DFT results

compound	space group	theory	result
LiAlGeSe4	I-4	perturbation theory for the dielectric response (r2SCAN)	high-frequency dielectric constant ε_∞ used in the polaron model 5.81
cubic ruthenium tetroxide	-	perturbation theory for the dielectric response (r2SCAN)	high-frequency dielectric constant ε_∞ used in the polaron model 3.30
cyanogen	Pbca, #61	r2SCAN meta-GGA	high-frequency dielectric constant ε_∞ used in the polaron model 2.19; static relative permittivity ε_s entering the polaron model 2.7; ⟨ħω_LO⟩ 31 meV